| Crystal | Space group | System | Functional | Remark | Result |
|---|---|---|---|---|---|
| AuAg₃Pt₄W₄ | I4mm | - | DFT-PBEsol | - | DOS within ~0.4 eV of EF 0.417 states/eV per atom; enthalpy of mixing ΔH_mix from the P4/nmm end members WPtAg and WPtAu -8.497 meV per atom |
| ordered Ta₀.₂₅Nb₀.₇₅O₂ | Immm | (001)-oriented surface, 7.0-Å-thick slab | DFT-HSE06 | doubtful: the cell may not be fully relaxed | DOS within ~0.2 eV of EF 0.436 states/eV per atom |